Relaxed structures from a DFT study of the aqueous equilibrium [As(H3SiO4)(OH)2] + H4SiO4 ⇌ [As(H3SiO4)2(OH)] + H2O; ligand, in any protonation state: silicate

They can include metastable forms and fragments. Learned potentials proposed many of the starting structures.

A dissolved species (1 As, 7 H, 9 O and 2 Si atoms, singlet), relaxed in B3LYP-D4 in a continuum of water:
19
pbc="F F F"
As -0.25 2.377 -0.139
O -1.486 1.038 -0.307
Si -2.014 -0.21 0.593
O -1.221 -1.522 -0.019
O -1.709 0.038 2.178
O -3.629 -0.424 0.51
O 1.02 1.577 -1.158
Si 1.803 0.144 -1.101
O 0.941 -1.13 -1.629
O 2.171 -0.014 0.5
O 3.109 0.314 -2.061
O 0.39 1.878 1.488
H -1.381 -2.402 0.355
H -0.969 0.658 2.337
H -4.016 -0.799 -0.296
H 0.149 -1.38 -1.094
H 2.441 -0.873 0.86
H 3.547 -0.475 -2.415
H 1.103 1.203 1.398

A dissolved species (1 As, 7 H, 9 O and 2 Si atoms, singlet), relaxed in B3LYP-D4 in a continuum of water:
19
pbc="F F F"
As -1.028 2.092 -0.555
O 0.369 2.097 0.604
Si 1.577 1.051 0.942
O 2.693 1.912 1.759
O 1.146 -0.224 1.854
O 2.076 0.563 -0.554
O -1.755 0.526 0.053
Si -1.793 -1.029 -0.423
O -0.629 -1.767 0.485
O -1.528 -1.162 -2.029
O -3.243 -1.735 -0.182
O -0.163 1.387 -1.988
H -3.507 -1.975 0.719
H 3.357 1.446 2.29
H -0.452 -2.713 0.371
H 0.525 -0.871 1.44
H 2.646 -0.215 -0.651
H -1.014 -0.419 -2.402
H 0.723 1.038 -1.734

A dissolved species (1 As, 7 H, 9 O and 2 Si atoms, singlet), relaxed in B3LYP-D4 in a continuum of water:
19
pbc="F F F"
As 2.247 -0.275 -0.114
O 1.376 0.805 1.065
Si 0.131 1.86 0.94
O 0.242 3.04 2.063
O -1.314 1.189 1.248
O 0.268 2.436 -0.599
O 0.186 -3.07 0.689
Si -0.409 -2.088 -0.471
O 0.722 -0.991 -0.833
O -1.712 -1.211 0.033
O -0.815 -3.029 -1.743
O 2.49 0.92 -1.43
H -0.408 3.027 -0.963
H -1.316 -2.645 -2.479
H 1.006 3.636 2.042
H -2.555 -1.657 0.21
H -1.53 0.329 0.813
H 1.732 1.545 -1.474
H -0.339 -3.821 1.003

A dissolved species (1 As, 7 H, 9 O and 2 Si atoms, singlet), relaxed in B3LYP-D4 in a continuum of water:
19
pbc="F F F"
As -0.519 -0.406 -1.963
O -0.509 0.914 -0.7
Si 0.492 2.035 -0.1
O -0.308 3.322 0.509
O 1.252 1.332 1.178
O 1.521 2.458 -1.3
O -1.455 -1.915 1.038
Si 0.115 -2.131 0.617
O 0.303 -1.642 -0.946
O 1.133 -1.356 1.62
O 0.561 -3.696 0.781
O -2.171 -1.008 -1.498
H -0.721 3.954 -0.099
H 1.834 1.85 1.754
H 2.174 3.157 -1.15
H -2.03 -1.59 0.314
H 1.201 -0.376 1.529
H -0.005 -4.377 0.389
H -2.867 -0.525 -1.975

A dissolved species with 12 outer waters (1 As, 31 H, 21 O and 2 Si atoms, singlet), relaxed in B3LYP-D4 in a continuum of water:
55
pbc="F F F"
As -0.843 -1.282 -1.771
O -1.33 0.309 -1.004
Si -0.467 1.537 -0.361
O -1.413 2.864 -0.281
O -0.063 1.173 1.177
O 0.856 1.759 -1.296
O -2.531 -2.638 0.998
Si -0.925 -2.389 1.213
O -0.254 -2.078 -0.257
O -0.636 -1.176 2.269
O -0.213 -3.693 1.889
O -2.503 -1.985 -1.666
H -1.898 3.167 -1.104
H 0.862 1.319 1.541
H 1.749 1.979 -0.898
H -2.829 -2.441 0.08
H -0.52 -0.266 1.881
H -0.165 -4.521 1.328
H -3.109 -1.482 -2.283
O -2.714 3.556 -2.483
H -2.352 4.355 -2.896
H -2.546 2.829 -3.134
O 2.282 1.498 2.297
H 2.278 0.648 2.806
H 1.986 2.226 2.9
O 2.533 -3.446 2.284
H 2.844 -4.056 2.971
H 1.554 -3.561 2.265
O -2.208 1.455 -4.168
H -1.223 1.325 -4.115
H -2.387 1.678 -5.094
O -0.809 4.494 1.898
H -0.611 5.379 1.559
H -1.042 3.963 1.102
O 0.491 1.189 -3.962
H 0.713 1.419 -3.028
H 0.93 1.864 -4.5
O 3.206 2.211 -0.169
H 3.464 3.145 -0.14
H 3 1.968 0.766
O 1.162 3.588 3.628
H 1.727 4.355 3.806
H 0.481 3.913 2.989
O 2.639 -4.702 -0.215
H 3.393 -5.307 -0.284
H 2.745 -4.256 0.658
O 0.146 -5.735 0.239
H 0.199 -6.614 0.644
H 1.08 -5.489 0.018
O 1.916 -0.935 3.506
H 2.355 -1.724 3.125
H 0.99 -1.037 3.196
O -3.973 -0.511 -3.368
H -3.333 0.189 -3.648
H -4.683 -0.034 -2.912
